- a-InGaZnO$_4$, In atom (neighbours O at 2.06, 2.09, 2.11, 2.17 and 2.18 Å; nearest metal Ga at 2.91 Å; 2.55 Å from the defect) at interstitial H (charge +1; as a hydroxyl; nearest metals In at 2.6 Å, In at 2.6 Å, In at 2.8 Å, Ga at 3.3 Å and In at 3.3 Å): r2SCAN (remark: such values missed their lab check, which had only other elements; a learned potential made the glass) ¹¹⁵In nuclear quadrupole coupling constant (C_Q) 286 MHz, quadrupole asymmetry parameter η 0.54
- amorphous SiO$_2$ surface with an OH density of 4.1 nm⁻², reaction O-H* + Ru(dmpd)2 → O-Ru(dmpd)* + Hdmpd (Ru(dmpd)2 = bis(2,4-dimethylpentadienyl)ruthenium) at a full inhibitor layer of (dimethylamino)trimethylsilane (bound by SiMe3(NMe2) + H* → SiC3H9* + C2H7N; 2.8 per nm²), at a gas pressure of 10 Pa, in a 1.45 nm² simulation cell: transition-state theory on optB88-vdW//r2SCAN+rVV10 (remark: not checked against measurements; from a constrained structure, not a true saddle; one patch of a glass that a learned potential made; the slab has a lower form; with estimated vibrations) Arrhenius parameter E$_a$ for the rate constant from the adsorbed state at 250 °C 3.22 eV, lg(k/s⁻¹) for the reaction starting from the adsorbed state, 250 °C -17.5, log10 of the probability of reaction per gas-surface collision at 250 °C -29.4
- bare monoclinic HfO$_2$ (-111) slab, band of the rock of CH3 bonded to Si (the highest in wavenumber of 3 such; 3 modes per cell) at the reacting site after the step SiMe3(NMe2) → SiMe3* + NMe2*, cell covering 1.3 square nanometres: r2SCAN+rVV10 (remark: such values missed their lab check in r2SCAN+rVV10; the product may have lower forms) harmonic wavenumber of the lowest mode in the band 826 1/cm, harmonic wave number of the uppermost mode in the band 850 1/cm, harmonic vibrational frequency for an electric field normal to the surface 837 1/cm, ω$_{harm}$ (E ∥ surface) 845 1/cm
- Si vacancy with added 2 H near the interface of Si3N4 on Si(001), 3.8 Å on the silicon side of interface no. 1: HSE06 (remark: one site in one model) net spin magnetic moment in charge state 0 0.00 μ_B
- Ru(0001) (clean surface), tricarbonyl(trimethylenemethane)ruthenium adsorbed on a full inhibitor layer of isopropanol (bound by iPrOH → C3H7O* + ½ H2; 3.8 per nm²), cell footprint 1.57 nm²: transition-state theory on optB88-vdW//r2SCAN+rVV10 (remark: not checked against measurements; it binds more strongly between the inhibitors; with estimated vibrations) log10 k$_{des}$ (k$_{des}$ in s⁻¹) for desorption of the intact molecule at 150 °C 11.8, log10 k$_{des}$ (k$_{des}$ in s⁻¹) for desorption of the intact molecule at 250 °C 12.9
- the reaction MoCp(CO)2(NO)* + O* → MoCp(CO)(NO)* + CO2* on Mo(110): rev-vdW-DF2 (remark: this method puts whole depositions too far uphill) reaction energy relative to isolated adsorbed species, without coadsorbate interactions 1.43 eV